GGA-PBEsol run on BaTiO3 (BTO) (Pm), at a (001) biaxial strain of -1% finished: lattice constant a = 3.928 Å, lattice constant b = 3.928 Å, lattice constant c = 4.129 Å
r2SCAN+rVV10 run on SnPb3O4 (I4mm), sheet, number of layers: 2 finished: calculated smallest direct gap = 1.714 eV
PET-MAD-S 1.6 (machine-learned potential) run on Zr2AlSb (Pmn2_1) finished: formation energy = -0.65 eV per atom
r²SCAN run on Ga5P2As3 (Cm), point defect v_As^{0} (site 1 of 2), 30 atoms/cell finished: mean outward shift of the defect site's first shell of neighbours = -0.181 Å, largest shift of a host atom = 0.566 Å